Simulation summary

r2SCAN meta-GGA gives the (71-1) monoclinic Fe13Ge2 surface [C2/m] a surface energy σ of 2.19 J/m^2. r2SCAN meta-GGA predicts that the (111) monoclinic SnTe5 surface [P2/m] has a surface energy σ of 0.18 J/m^2. r2SCAN meta-GGA gives the (111) surface of BaSrAuSi3 [Fmmm] a surface energy σ of 0.72 J/m^2. r2SCAN meta-GGA predicts that the (001) surface of BaCa2Ti2O7 [I4/mmm] (another cut) has a surface energy σ of 1.01 J/m^2. r2SCAN+rVV10 gives the (211) orthorhombic AuSi surface [Pnma] (remark: perhaps lowered by a distortion) a surface energy σ of 0.94 J/m^2. r2SCAN meta-GGA gives the (311) monoclinic Pt5Si2 surface [C2/c] a surface energy σ of 1.50 J/m^2. r2SCAN+rVV10 predicts that the (21-32) trigonal K3I2Br surface [P-3m1] has a surface energy σ of 0.24 J/m^2. DFT (PBEsol) predicts that the (331) NaTl-type ZnLi surface [Fd-3m] has a surface energy σ of 0.92 J/m^2. r2SCAN meta-GGA gives the (111) orthorhombic NbSi2 surface [Cmcm] a surface energy σ of 1.33 J/m^2. r2SCAN+rVV10 predicts that the (310) orthorhombic HgAg2SI2 surface [Cmc21] has a surface energy σ of 0.22 J/m^2. r2SCAN+rVV10 gives the (103) surface of Cd4Te2SeS [I-4] a surface energy σ of 0.58 J/m^2. r2SCAN+rVV10 gives the (120) monoclinic As4Te4 surface [P21/c] a surface energy σ of 0.26 J/m^2. r2SCAN meta-GGA predicts that the (01-18) surface of Zn2Sc2O5 [R3m] has a surface energy σ of 1.11 J/m^2. r2SCAN meta-GGA predicts that the (0001) hexagonal AlRuSc surface [P-6m2] has a surface energy σ of 1.36 J/m^2. r2SCAN meta-GGA predicts that the (010) surface of NaGaO2 [Pna21] has a surface energy σ of 1.25 J/m^2. r2SCAN meta-GGA gives the (110) tetragonal MgCu2GeSe4 surface [I-4] a surface energy σ of 0.76 J/m^2.